Calculated properties

1. W (110), bare, dichlorobis(cyclopentadienyl)hafnium adsorbed on a full inhibitor layer of acetylacetone (enol) (bound by Hacac → C5H7O2* + ½ H2; 2.7 per nm²), less one molecule per cell,, 10 Pa gas pressure, 1.48 nm² cell: transition-state theory on rev-vdW-DF2//r²SCAN+rVV10 (remark: not checked against measurements; with estimated vibrations) log10 of the equilibrium fractional coverage by the intact molecule, ignoring reactions (250 °C) 0.0
2. bare TiN(100), tetrakis(dimethylamido)hafnium adsorbed on a full inhibitor layer of pyridine (bound by pyridine → C5H4N* + ½ H2; 4.5 per nm²), 1.78 nm² cell, gas at 10 Pa: transition-state theory on optB88-vdW//r²SCAN+rVV10 (remark: not checked against measurements; with estimated vibrations) log10 of the equilibrium fractional coverage by the intact molecule, ignoring reactions (250 °C) -7.9
3. a-TiO<sub>2</sub> (4.1 OH/nm²), H2O adsorbed on a full inhibitor layer of bis(dimethylamino)dimethylsilane (bound by SiMe2(NMe2)2 + H* → SiC4H12N* + C2H7N; 2.0 per nm²), 10 Pa gas pressure, 1.46 nm² cell: transition-state theory on optB88-vdW//r²SCAN+rVV10 (remark: r2SCAN+rVV10 missed its lab check on layers' densities and losses; one patch of a glass that a learned potential made) log10 of the equilibrium fractional coverage by the intact molecule, ignoring reactions (250 °C) -6.6
4. Ru (0001), bare, tricarbonyl(2,3-dimethylbutadiene)ruthenium adsorbed on a full inhibitor layer of butanal (bound by butanal → C4H7O* + ½ H2; 3.8 per nm²), less one molecule per cell,, 10 Pa gas pressure, 1.57 nm² cell: transition-state theory on rev-vdW-DF2//r²SCAN+rVV10 (remark: not checked against measurements; it binds more strongly between the inhibitors; with estimated vibrations) log10 of the equilibrium fractional coverage by the intact molecule, ignoring reactions (250 °C) -9.2